DFT results

At the HSE06 with spin-orbit coupling where it matters, at 300 K level, CdSiAsP in I212121 shows a density-of-states mass of the holes in HSE06 of 0.37 mₑ.